First-principles data

- clean W(110) compared with amorphous SiO2 with an OH density of 4.1 nm⁻², initial uptake of (cyclopentadienyl)tris(dimethylamido)hafnium after the inhibitor butyl(dimethylamino)dimethylsilane (100 Pa; a layer with a one-molecule gap in each cell wherever it stays), precursor at 10 Pa: transition-state theory on rev-vdW-DF2//r²SCAN+rVV10 (no better than guessing on published processes) (remark: this method missed its lab check on sticking probabilities; first steps on ideal surfaces, not a film's selectivity; one patch of a glass that a learned potential made; the slab has a lower form; this approach missed its lab check on selectivity; uptake on SiO2 may be too high; uptake on W(110) is rough) log10[uptake rate on W(110) / uptake rate on SiO2] at 150 °C -2.3, log10[uptake rate on W(110) / uptake rate on SiO2] at 250 °C -3.6, log10[uptake rate on W(110) / uptake rate on SiO2] at 350 °C -3.8